First-principles data

Crystal, Space group, Method, Result
CdIn₄P₄S, R3m, r2SCAN, density 4.697 g/cm³; mean distance to the nearest neighbour 2.534 Å; lattice constant a 4.172 Å; lattice constant c 51.19 Å; mean distance from the P site to its 4 nearest neighbours 2.552 Å
Mg₂TaN₃, Cmc2₁, r2SCAN, density 5.708 g/cm³; mean distance to the nearest neighbour 1.976 Å; lattice constant a 10.12 Å; lattice constant b 5.939 Å; lattice constant c 5.259 Å; mean distance from the Ta site to its 4 nearest neighbours 1.951 Å
MgLaRhGe₂, I4̄m2, r2SCAN, density 6.899 g/cm³; mean distance to the nearest neighbour 2.707 Å; lattice constant a 4.208 Å; lattice constant c 11.18 Å; mean distance from the Rh site to its 4 nearest neighbours 2.595 Å
CuAgGa2O4, P2/m, r2SCAN, density 6.766 g/cm³; mean distance to the nearest neighbour 1.944 Å; lattice constant a 5.166 Å; lattice constant b 2.980 Å; lattice constant c 6.208 Å; β of the conventional cell 105.8 °